Computed values

Calculations on VTc2O6 (P42/mnm) with r2SCAN+U yield a shear modulus of 99 GPa and a modulus of elasticity of 262 GPa.
With PBEsol, we obtain for K2Cu4Co2S5 (I4/mmm) a shear modulus of 30 GPa and a modulus of elasticity of 76 GPa.
With PBEsol, we obtain for TiMo6S8 (R-3) a shear modulus of 43 GPa and a modulus of elasticity of 113 GPa.
With r2SCAN+U, we obtain for calcium ferrite-type NaCrTiO4 a shear modulus of 94 GPa and a modulus of elasticity of 236 GPa.
With r2SCAN+U, we obtain for ZrVO3 (Pna21) a shear modulus of 68 GPa and a modulus of elasticity of 177 GPa.
With r2SCAN+rVV10, we obtain for ZnSnSbAs (R3m) a shear modulus of 21 GPa and a modulus of elasticity of 56 GPa.
With r2SCAN+rVV10, we obtain for BiS2 (Cmc21) a shear modulus of 22 GPa and a modulus of elasticity of 56 GPa.
With r2SCAN, we obtain for MnFe5 (F-43m) a shear modulus of 86 GPa and a modulus of elasticity of 224 GPa.
Calculations on NaSrCd2GeBi (P21/m) with r2SCAN+rVV10 yield a shear modulus of 22 GPa and a modulus of elasticity of 56 GPa.
With r2SCAN+U, we obtain for denningite-type MnTe2O5 a shear modulus of 28 GPa and a modulus of elasticity of 72 GPa.
With r2SCAN, we obtain for WReC2 (P-6m2) a shear modulus of 291 GPa and a modulus of elasticity of 709 GPa.
Calculations on InGaGe2Te (R3m) with r2SCAN+rVV10 yield a shear modulus of 19 GPa and a modulus of elasticity of 48 GPa.